Computed values

* PdSc6Si2 (P31m), As_Si defect, 1-in-6 replacement: r²SCAN (remark: doubtful: the cells may differ in a second way, such as a distortion that only some of them made, so their differences needn't come from the stated change) D(E) averaged from about 0.4 eV below to about 0.4 eV above EF 1.098 states/eV per atom
* Zn2HgCdMg2Te6 (C2): GGA-PBEsol V/N 31.8 Å³/atom
* chalcopyrite SnCdAs2, Ag_Cd defect, 1-in-8 replacement: GGA-PBEsol (remark: doubtful: the k-mesh, or the interpolation on it, may be too coarse) length of lattice vector a 6.117 angstrom, cell parameter along the c axis 11.90 angstrom
* Cs2Se (Fdd2): DFT-LDA (remark: doubtful: it includes the strain energy of another functional's geometry) formation energy -1.08 eV/atom